ordered Ga<sub>0.5</sub>Al<sub>0.5</sub>BSb<sub>2</sub> (space group No. 25)
functional: r2SCAN meta-GGA
volume per atom: 23 Å³ per atom

Ba<sub>3</sub>SrTaNbS<sub>9</sub> (space group No. 156)
functional: GGA-PBEsol
volume per atom: 26 Å³ per atom

ScCoIr2B2 (space group Cccm), +1% biaxial strain in the (010) plane
functional: r2SCAN meta-GGA
volume per atom: 12 Å³ per atom

ordered Cd<sub>0.25</sub>Zn<sub>0.75</sub>Se<sub>0.5</sub>S<sub>0.25</sub>Te<sub>0.25</sub> (space group No. 8)
functional: r2SCANh
volume per atom: 25 Å³ per atom

K<sub>4</sub>H<sub>2</sub>ClBr (space group No. 10), at 2 GPa
functional: DFT-LDA
volume per atom: 23 Å³ per atom

Y3ScPt4 (space group P4/mmm)
functional: vdW-DF3-opt2
volume per atom: 20 Å³ per atom

stannite Cu<sub>2</sub>HgSiTe<sub>4</sub> (space group No. 121), +1% (110) biaxial strain
functional: HISS+SOC
volume per atom: 28 Å³ per atom

ordered CdGeAs<sub>0.5</sub>P<sub>1.5</sub> (space group No. 5), [100] axis strained uniaxially by +1%
functional: r2SCAN meta-GGA
volume per atom: 23 Å³ per atom